| crystal | symmetry | system | functional | result |
|---|---|---|---|---|
| VMnAl2 | #216 | uniaxial [110] strain of -3%, laterally clamped | r²SCAN | energy relative to the unstrained cell 11.24 meV/atom; uniaxial stress, positive in tension -9.868 GPa |
| CdBeSSe | #31 | under biaxial strain of +2.4% in the (001) plane | SevenNet-0 (machine-learned potential) | energy relative to the unstrained cell 8.071 meV/atom; mean in-plane stress, positive in tension 2.466 GPa |
| MgCdTeS | #6 | shear strain of +3.6% between the [001] and [010] directions | PET-MAD-S 1.6 (machine-learned potential) | energy relative to the unstrained cell 1.168 meV/atom; shear stress 0.376 GPa |
| Ga3AlP2Sb2 | #35 | uniaxial strain ∥ [001]: +4.5% | r²SCAN | energy relative to the unstrained cell 12.85 meV/atom; uniaxial stress, positive in tension 3.876 GPa |
| Cd4HgSeTe4 | #82 | uniaxial strain ∥ [110]: -2.4% | GGA-PBEsol | energy relative to the unstrained cell 1.904 meV/atom; uniaxial stress, positive in tension -0.753 GPa |
| cubic BaF2 | - | under biaxial strain of +0.8% in the (110) plane | GGA-PBEsol | energy relative to the unstrained cell 0.737 meV/atom; mean in-plane stress, positive in tension 0.776 GPa |
| MgGeP2 | #115 | uniaxial [100] strain of -1.5%, laterally clamped | PET-OMat-S (machine-learned potential) | energy relative to the unstrained cell 2.039 meV/atom; uniaxial stress, positive in tension -1.867 GPa |
| CsRbNaAlH6 | F-43m | -0.5% biaxial strain in the (001) plane | GGA-PBEsol | energy relative to the unstrained cell 0.116 meV/atom; mean in-plane stress, positive in tension -0.258 GPa |